Simulation summary

Crystal & Symmetry & System & Functional & Remark & Result \\
\hline
NiAs-type CrSb & P6$_3$/mmc & (10$\bar{1}$1) facet, outermost layer Sb, subsurface Cr & DFT-r2SCAN & - & work function 4.75 eV \\
ordered MgTe$_{0.5}$Se$_{0.5}$ & Cm & missing Se atom, Wyckoff site 2a, (x, y, z) = (0.93, 0, 0.29), atomic chemical potentials minimizing the defect formation energy & r2SCAN+rVV10 with HSE06 band edges & further charges may be stable & formation energy with Fermi level in mid gap 1.61 eV \\
Sr2Sc2(B2O5)(BO3)2 & P-1 & O vacancy, site 2i at 0.04 0.24 0.56, in the growth that favours it most & r2SCAN with HSE06 band edges & - & formation energy with Fermi level in mid gap 1.09 eV \\
Sc$_{0.125}$Gd$_{0.875}$AlO$_3$ & Pnma & random-alloy phase & DFT-r2SCAN & - & volume 10.3 Å³/atom \\
PdSeO$_4$ & C2/c & missing O atom, 8f site at (0.18, 0.08, 0.78) & DFT-HSE06 & further charges may be stable & transition level above valence band (0/-1) 2.25 eV; transition level below conduction band (0/-1) 1.06 eV \\
ZnTe & - & diffusion of Te-site Cl via Te vacancies, charge state +3 & RPA+ on HSE06's orbitals & The guest and the vacancy have formal charges of one sign, so they may repel, and be kept together only by the definition; The lowest form's or the saddle's largest moves, in the smaller cell and then in HSE06, add up to over 0.8 Å, so HSE06's value is less sure; this method missed its lab check & migration barrier (in all three dimensions) 1.36 eV \\
ordered CuGa$_{0.5}$Al$_{0.5}$Se$_2$ & I$\bar{4}$2m & (102) facet, outermost layer Cu$_2$GaAlSe$_4$, subsurface Cu$_2$GaAlSe$_4$, from the bulk band edges & DFT-r2SCAN & - & ionization energy 5.07 eV \\
Sr$_3$Sn$_2$O$_7$ & Cmcm & neutral missing Sr atom, Wyckoff site 8g, x = 0.19, y = 0.24, z = 0.25, strontium-rich environment & DFT-r2SCAN & - & formation energy 9.50 eV \\
4H-SiC & P63mc & N on C's site next to O on C's site & DFT-HSE06 & - & binding energy (positive if they attract) (N_C(+1) + O_C(+2) → N_C–O_C(+3)) -0.87 eV; binding energy (positive if they attract) (N_C(+1) + O_C(+1) → N_C–O_C(+2)) -0.40 eV; binding energy (positive if they attract) (N_C(+1) + O_C(0) → N_C–O_C(+1)) 0.21 eV; binding energy (positive if they attract) (N_C(+1) + O_C(0) + 2 e⁻ → N_C–O_C(-1)) 0.74 eV \\
hexagonal BN & - & H interstitial migration, charge state +1 & DFT-r2SCAN & this method missed its lab check & migration barrier (within the (0 0 1) plane) 0.80 eV \\
α-Al2O3 & R-3c & Ga on Al's site next to interstitial O & DFT-HSE06 & some electrons of Ga_Al–O_i(-4) may be the host's own; Ga_Al–O_i(-4) may not be converged & transition level above valence band (-2/-4) 7.58 eV; transition level below conduction band (-2/-4) 0.53 eV \\
Hf$_2$RuPdBi$_2$ & I$\bar{4}$2d & Te dopant on a Bi site, optimal growth conditions for forming the defect & r2SCAN with HSE06 band edges & further charges may be stable & formation energy with Fermi level in mid gap 0.66 eV \\
HfVO$_4$ & C2/m & (001) facet, outermost layer O, subsurface O and HfV, from the bulk band edges & DFT-HSE06 & - & ionization energy 7.03 eV \\
Mg$_2$CdTe$_3$ & Cc & missing Cd atom & r2SCAN+rVV10 with HSE06 band edges & - & emission width at 300 K (electron capture at charge -1) 0.34 eV \\
Fe$_{0.75}$V$_{2.25}$Se$_4$ & C2/m & random-alloy phase & DFT-r2SCAN & - & mean sizes of spin moments in atomic spheres (Fe) 3.43 μB; mean sizes of spin moments in atomic spheres (V) 1.88 μB; mean sizes of spin moments in atomic spheres (Se) 0.05 μB \\
cubic diamond (C) & - & pair made of a substitutional P impurity and the C self-interstitial & DFT-HSE06 & the host may rearrange around P_C–C_i(-1); shallow levels aren't counted & lowest stable charge -1 e \\